Simulation summary

According to transition-state theory on rev-vdW-DF2//r2SCAN+rVV10, the reaction C10H23OSi* + H* → C10H24OSi at a full inhibitor layer of (dimethylamino)dimethyl(octyl)silane (bound by SiMe2(nOct)(NMe2) + H* → SiC10H23* + C2H7N; 2.7 per nm²) on amorphous Al2O3 with 7.2 OH/nm² (in-plane cell area 1.11 nm²) (remark: r2SCAN+rVV10 missed its lab check on layers' densities and losses; crowded by its periodic images; one patch of a glass that a learned potential made; the slab has a lower form) has a forward activation energy from the Arrhenius equation at 250 °C of 0.22 eV, a log10(k_f/s⁻¹) at 250 °C of 10.9 and a lg(k_rev/s⁻¹), T = 250 °C of 12.2.